Computed values

Calculations on In$_{2}$Ga$_{2}$P$_{3}$As [R3m] with PET-OMAD-S (machine-learned potential) yield an E$_{f}$ of -0.26 eV/atom.
With HSE06 hybrid DFT, we obtain for Hf$_{3}$ZrN$_{2}$S$_{2}$ [P3m1] (remark: doubtful: it includes the strain energy of another functional's geometry) an E$_{f}$ of -1.62 eV/atom.
Calculations on RbLaSe$_{2}$ [R$\bar{3}$m] with DFT-LDA yield an E$_{f}$ of -1.80 eV/atom.
With HSE06 hybrid DFT, we obtain for NbRuO$_{4}$ [Cmmm] (remark: doubtful: the cells may be in different spin or electronic states, so their differences needn't come from the stated change) an E$_{f}$ of -1.87 eV/atom.
Calculations on Ti$_{2}$W [Cmcm] with OFR2 yield an E$_{f}$ of 0.12 eV/atom.
With DFT (PBEsol), we obtain for BaCaO2 [P6_3/mmc] an E$_{f}$ of -2.76 eV/atom.
Calculations on Cd$_{2}$SeTe [Pmc2$_{1}$] with PET-OMat-S (machine-learned potential) yield an E$_{f}$ of -0.53 eV/atom.
With DFT (PBEsol), we obtain for Cd$_{4}$MgSTe$_{4}$ [R3m] an E$_{f}$ of -0.49 eV/atom.
Calculations on Sr$_{2}$Al$_{2}$Si$_{2}$PN$_{5}$ [P1] with r2SCAN meta-GGA yield an E$_{f}$ of -1.24 eV/atom.
Calculations on K$_{2}$LiAs [R3m] with DFT (PBEsol) yield an E$_{f}$ of -0.39 eV/atom.
With SOGGA11, we obtain for ZnTl$_{2}$SiSe$_{4}$ [I$\bar{4}$2m] (remark: doubtful: it relaxed to a cell whose proportions differ from the given one's by over 8%) an E$_{f}$ of -0.40 eV/atom.
Calculations on Ga2Te2Se [I41md] with DFT (PBEsol) yield an E$_{f}$ of -0.31 eV/atom.
Calculations on W$_{2}$AlSi$_{3}$ [P4mm] with DFT (PBEsol) yield an E$_{f}$ of -0.37 eV/atom.
Calculations on AgRhS$_{2}$ [P3m1] with SOGGA yield an E$_{f}$ of -0.31 eV/atom.
Calculations on RhAl$_{3}$ [Pmmn] with HSE06 hybrid DFT (remark: doubtful: it includes the strain energy of another functional's geometry) yield an E$_{f}$ of -0.71 eV/atom.
Calculations on Cd2AsAt [I-42d] with r2SCAN meta-GGA yield an E$_{f}$ of -0.44 eV/atom.